{"formula": "SiHCl3 adsorbed on Si-terminated PtSi(011) (axes b < a < c) precovered with 3.8 PF3 per nm²", "case": "supercell area of 1.58 nm²", "xc": "rev-vdW-DF2", "remark": "the layer has a lower arrangement that the search missed", "q_ads (Bader) [e]": 0.01, "adsorption-induced work function change [eV]": 0.22, "wavenumber of the stiffest harmonic adsorbate mode [1/cm]": 2239}
{"formula": "N on Si's site near the interface of SiO2 on Si(001)", "case": "1.5 Å into the Si from interface 2, at a site bonded to 2 O + 2 Si", "xc": "HISS", "remark": "one site in one model; one charge is only metastable; a nearby site is lower; a lower state of another sort isn't counted; the same calculation in HSE06 missed its lab check", "energy of the -2/-3 charge transition level above the valence-band maximum of silicon [eV]": 1.82}
{"formula": "a-InGaO (In:Ga = 1:1)", "case": "O atom (bonded to 2 In and 2 Ga; 3.35 Å from the defect) at an O vacancy holding one H (charge -1; as H on metal; the missing O was bonded to 2 In and 2 Ga; nearest metals Ga at 2.3 Å, In at 2.3 Å, Ga at 2.5 Å, In at 2.7 Å and Ga at 2.8 Å)", "xc": "DFT-r2SCAN", "remark": "not checked against measurements; a learned potential made the glass; it may ionize in a larger cell; metals trap two of the electrons, and in HSE06 such forms are almost never as stable as charge +1; without the cell's charged background, about 0.2 eV higher per unit of positive charge; with the core hole its sign may differ", "initial-state O 1s core-level binding energy shift relative to the O average in the defect-free film [eV]": 0.54, "initial-state O 1s core-level shift (CLS) from the same atom's binding energy in the pristine structure [eV]": 0.09}
{"formula": "GaEt3 adsorbed on bare GaAs(110)", "case": "coverage 0.74 per nm², reacted: split into GaC4H10 (on As) and C2H5 (on Ga), 1 Ga-C bond opened", "xc": "r²SCAN+rVV10", "remark": "this method missed its lab check; other products may be lower", "reaction energy for chemisorption from the gas, with reaction at the surface (negative = exothermic) [eV]": -1.73}
{"formula": "reaction H2* + Cl* → HCl* + H* on Al-terminated Al3Ta(110) precovered with 8.6 Cl per nm²", "case": "supercell area of 1.4 nm²", "xc": "RPBE//rev-vdW-DF2", "remark": "the layer has a lower arrangement that the search missed; the surface itself rearranges; may include a further rebuilding of the surface", "change in apparent activation energy relative to the clean surface, both measured from the gas phase [eV]": 1.62}
{"formula": "a-In–Ga–Zn–O with cation ratio In:Ga:Zn = 3:1:1", "case": "O atom (bonded to 1 In, 1 Ga and 2 Zn; to 2 In, 1 Ga and 2 Zn without the defect; 2.73 Å from the defect) at interstitial H (charge -1; as H on metal; nearest metals Zn at 1.7 Å, In at 1.8 Å, Zn at 2.8 Å, Ga at 3.1 Å and In at 3.2 Å)", "xc": "DFT-r2SCAN", "remark": "such values missed their lab check; a learned potential made the glass; usually not the lowest form at this charge", "C_Q(¹⁷O) [MHz]": 3.07, "η (EFG)": 0.42}
{"formula": "pristine TiN(100)", "case": "Ti atom (in Cl2Ti; bonded to 2 Cl, and to N of the surface) of the adsorbed product of the step TiCl3* → TiCl2* + Cl* (earlier: TiCl4 dissociates at its bond to Cl), adsorption density 0.86 nm⁻²", "xc": "RPBE ΔSCF on r²SCAN+rVV10 geometries", "remark": "its lab check passed, but had no case like this; the product may have lower forms; less sure for a transition metal in a compound", "ΔEB(Ti 2p3/2) relative to the substrate line [eV]": -0.53}
{"formula": "hydroxylated m-ZrO2(-111) at a bridging OH coverage of 4.5 nm⁻²", "case": "C atom (bonded to 3 H and C; one of 4 alike) of intact adsorbed Si(OEt)4, adsorption density 0.75 nm⁻²", "xc": "HSE06 ΔSCF on r²SCAN+rVV10 geometries", "remark": "its lab check passed, but had no case like this; a bond of the surface opens", "binding energy Eb of the carbon 1s level with respect to the vacuum level of the surface without adsorbates (calibrated to one measured line) [eV]": 290.00}